Simulation summary

Formula & Symmetry & Case & Theory & Remark & Result \\
\hline
reaction Ti(cyclo[CCHCHCHCH])(Cp)* → Ti(Cp)* + cyclo[CCHCHCHCH]* on Si-terminated C49-TiSi2(021) (axes a < c < b) & - & - & RPBE//rev-vdW-DF2 & this method puts whole depositions too far uphill & ΔE of reaction with adsorbates at infinite separation 0.43 eV \\
anatase TiO2 with 1 Zn for Ti and 1 O vacancy in 12 formula units & - & lowest arrangement found, stress-free, space group Cm & r2SCAN+rVV10 & not checked against measurements & mean Ti–X distance (X = bonded atom) 1.928 Å; Ti effective coordination number 5.6; mean Zn–X distance (X = bonded atom) 1.985 Å; Zn effective coordination number 4.3 \\
interstitial O in an amorphous Al2O3 stack with Mo(110) electrodes on both sides and 6.2 extra O per nm² & - & 1.4 Å from the electrode's outer plane at interface 1, 8.9×10¹³ per cm² & DFT-r2SCAN & one site in one model; the defect moves or rebonds away from this site; not checked against measurements & ΔEf at the gate-electrode Fermi level, O2 molecules as reference -4.77 eV \\
H-terminated Si(001)-(2×1) & - & reaction H* + H* → H2(g) (recombinative desorption) at facing atoms of two dimer rows (Si-H and Ge-H), 2.36 nm² cell & HSE06-D3(BJ)//r2SCAN+rVV10 & r2SCAN+rVV10 missed its lab check on barriers; the path was followed in a higher electronic state & reaction barrier 2.36 eV; reverse activation barrier measured from the adsorbed final state 0.34 eV \\
clean α-Al2O3(0001) surface & - & C atom (bonded to 3 H and C; one of 4 alike) of intact adsorbed Si(OEt)4, coverage 0.73 per nm² & r2SCAN on r2SCAN+rVV10 geometries & - & net Bader charge of the carbon atom in the ground state 0.05 e; Bader charge of C with the core hole (hole charge included) -1.11 e; change in adsorbate Bader electron population from the ground state to the core-hole state (overestimates electron transfer) 0.07; initial-state ΔBE(C 1s) range across like atoms (max − min) 0.69 eV \\
2H-WSe2 (P63/mmc) with Ta on 3.12% of the W sites (5.0×10²⁰ cm⁻³) & - & bulk layered crystal, periodic array of neutral dopants, at the undoped r2SCAN+rVV10 lattice, no spin-orbit coupling & r2SCAN on r2SCAN+rVV10 geometries & not checked against measurements; the sampled k-points may miss some valleys & EV − EF (undoped host with the same number of holes in jellium) 0.257 eV \\
gaseous H2CN & - & name: methaniminyl radical & ωB97X-D3(BJ) & - & d(C-H) 1.098 Å; distance between the carbon and nitrogen atoms 1.239 Å \\
β-Si3N4(0001) with 6.0 × 10¹⁴ cm⁻² OH and 6.0 × 10¹⁴ cm⁻² NH & - & tricarbonyl(trimethylenemethane)ruthenium adsorbed on a full inhibitor layer of bis(dimethylamino)dimethylsilane (bound by SiMe2(NMe2)2 + H* → SiC4H12N* + C2H7N; 2.0 per nm²), less one molecule per cell,, 1.50 nm² cell & rev-vdW-DF2//r2SCAN+rVV10 & not checked against measurements; the slab has a lower form & molecular E_ads, negative for exothermic adsorption -0.65 eV \\
fluorinated monoclinic HfO2(-111), with 18.3 F per nm² & - & one impact of a neutral 50 eV Ar atom, incident along the normal, aimed at a point 0.1 Å from the middle of the widest gap between the top atoms, on a line that passes 1.73 Å from F 1.0 Å above the top and 1.85 Å from F 0.3 Å above the top, slab at 0 K & r2SCAN molecular dynamics & one trajectory, not a mean & largest recoil energy imparted to any one fluorine atom of the target 8.35 eV \\
gaseous HfC8H24N4 in the saturated vapor over solid Hf2(NMe2)8 & - & molecular crystal, space group C2/c, 2 formula units per primitive cell & PBE0-D4//rev-vdW-DF2 & the same calculation in rev-vdW-DF2 missed its lab check on differences between like compounds; melting and decomposition are ignored; this method overstates metal-organics' vapor pressures, on average over tenfold; a very soft mode may overstate the entropy and pressure & mole fraction in the saturated vapor at a total pressure of 1 Torr 1 \\
the gas-phase reaction AlF3(OMe2) → AlF3 + Me2O & - & - & ωB97M-V//PBE0-D3(BJ) & this method missed its lab check & bond dissociation enthalpy at 298 K 148.1 kJ/mol; ΔGr at 298 K and 1 bar 105 kJ/mol; ΔGr at 500 K and 1 bar 74 kJ/mol; ΔGr at 700 K and 1 bar 44 kJ/mol \\
hexagonal La2O3 & P-3m1 & Mo on La's site & DFT-r2SCAN & - & r_min(Mo–O), charge state q = +3 1.79 Å; displacement of Mo from the lattice site in charge state +3 0.43 Å; r_min(Mo–O), charge state q = +2 1.78 Å; displacement of Mo from the lattice site in charge state +2 0.40 Å; r_min(Mo–O), charge state q = +1 1.96 Å; displacement of Mo from the lattice site in charge state +1 0.39 Å \\